DFT results

1. OH-terminated amorphous SiO2 (4.1 OH nm⁻²), etch step (*O)SiF3 + SF4(g) → *OSF3 + SiF4(g) (SF4 breaking the last Si-O back bond; once the site has reacted with 2 HF), Si site with initial Si-F bond lengths of 1.56, 1.57 and 1.57 Å and Si-O of 1.60 Å, cleavage of the 1.60 Å bond, 1.45 nm² surface cell: rev-vdW-DF2//r2SCAN+rVV10 (remark: r2SCAN+rVV10 missed its lab check on barriers; one patch of a glass that a learned potential made; one site of one small amorphous model; the surface is metastable, as it has a lower form) reverse barrier (from the adsorbed products) 0.23 eV